At the r2SCAN+rVV10//rev-vdW-DF2 level, SiBr2CH3 on W(110) (remark: the same calculation in rev-vdW-DF2 missed its lab check; some starts fell apart, so it may be short-lived) shows an E_f (vs. CH4(g), SiH4(g), HBr(g), H2(g)) of -3.89 eV.
According to DD-PBE0, O interstitial defect in a low-density amorphous InGaZnO4 network (5.53 g cm⁻³) (averaged across sites, EF at the CBM, relative to half the O2 energy) (remark: a learned potential made the glass; not checked against measurements, and a related check on crystals missed) has an energy of formation for charge state 0 of 0.95 eV and an energy of formation for charge state -2 of -2.12 eV.
According to optB88-vdW//rev-vdW-DF2, SiH2OC(CF3)(CHC(CF3)(O)) adsorbed on Ru(0001) (remark: the same calculation in rev-vdW-DF2 missed its lab check) has a formation energy referenced to gas-phase H2O, CH4, SiH4, HF and H2 of 5.47 eV.
According to optB88-vdW//rev-vdW-DF2, IrO(CH2CHCHCH2) on Ir(111) (remark: the same calculation in rev-vdW-DF2 missed its lab check) has an E_f (vs. Ir(s), CH4(g), H2O(g), H2(g)) of 4.09 eV.